r2SCAN meta-GGA run on InGaZnO4 (amorphous, low density, 5.24 g/cm³), O atom (bonded to 1 In and 2 Ga; 2.38 Å from the defect) at an O vacancy holding one H (charge +1; as H on metal; the missing O was bonded to 2 In, 1 Ga and 1 Zn; nearest metals Ga at 1.8 Å, Zn at 2.0 Å, In at 2.5 Å, In at 3.1 Å and In at 3.7 Å) (remark: not checked against measurements; a learned potential made the glass; without the cell's charged background, about 0.2 eV higher per unit of positive charge; with the core hole its sign may differ) finished: O 1s XPS binding energy shift (initial-state approximation) referenced to the mean of all O sites in the defect-free film = 0.40 eV, change in the atom's initial-state O 1s binding energy on introducing the defect = 0.16 eV